First-principles data

[DFT-LDA] SbSeCl (R-3m, #166), ultrathin sheet, 1-layer-thick film: electron effective mass = 0.19 electron masses
[DFT-LDA] Bi2S2Se (Immm) (remark: doubtful): electron effective mass = 0.15 electron masses
[DFT-LDA] CsSrBi (P4/nmm, #129): electron effective mass = 0.15 electron masses
[HSE06 hybrid DFT] ordered MgS0.6Te0.4 (Immm, #71) (remark: doubtful): electron effective mass = 0.27 electron masses
[rVV10] HfTeSe4 (P2/m, #10): electron effective mass = 0.16 electron masses
[HSE12s+SOC] Ca2HgBr6 (C2/m, #12), ultrathin sheet, N = 3 layers: electron effective mass = 0.48 electron masses
[GLLB-SC] H4NI (P4/nmm, #129): electron effective mass = 0.34 electron masses
[DFT-LDA] Sr2ZnO2I2 (I4/mmm, #139): electron effective mass = 0.32 electron masses
[HISS] BaZnTiSe4 (P4/nbm, #125): electron effective mass = 1.04 electron masses
[optB86b-vdW] HfSn2S4Se2 (C2/m, #12), ultrathin sheet, N = 3 layers: electron effective mass = 0.61 electron masses
[r2SCAN+D3(BJ)] NaLiZnO2 (C2/m, #12): electron effective mass = 0.39 electron masses
[rev-vdW-DF2] Sn3SiAs4S4 (P1): electron effective mass = 0.41 electron masses
[optB88-vdW] LiZnPO4 (I-4): electron effective mass = 0.53 electron masses
[r2SCAN-L] AuGaSe2 (I-42m): electron effective mass = 0.49 electron masses
[r2SCAN+rVV10] HfS2 (R-3m), sheet, 1 layer: electron effective mass = 0.45 electron masses
[r2SCAN meta-GGA] Si5C3Sn2 (Cm, #8) (remark: doubtful: the gap is so narrow that the bands may be inverted): electron effective mass = 0.32 electron masses
[r2SCAN meta-GGA] Cu3VS2Se2 (Cmm2, #35) (remark: doubtful): electron effective mass = 1.67 electron masses
[r2SCAN+rVV10] ordered GeS0.25Se0.75 (Cmc21, #36), ultrathin sheet, N = 2 layers (remark: doubtful): electron effective mass = 0.29 electron masses
[TASK] Ba2HgPSb (P21/m, #11): electron effective mass = 0.26 electron masses
[GGA-PBEsol] Al2SeS2 (Cc) (remark: doubtful: it relaxed to a cell whose proportions differ from the given one's by over 8%): electron effective mass = 0.38 electron masses
[r2SCAN meta-GGA] Tl2TeCl2Br4 (C2/m, #12): electron effective mass = 0.54 electron masses
[r2SCAN meta-GGA] Pt2SnGeSe2 (P21, #4): electron effective mass = 0.17 electron masses
[r2SCAN+D3(BJ)] TiCl2 (R3m, #160), ultrathin sheet, N = 3 layers: electron effective mass = 1.41 electron masses
[r2SCAN+D3(BJ)-ATM] GeAs2 (Pbam, #55), ultrathin sheet, 1-layer-thick film: electron effective mass = 0.22 electron masses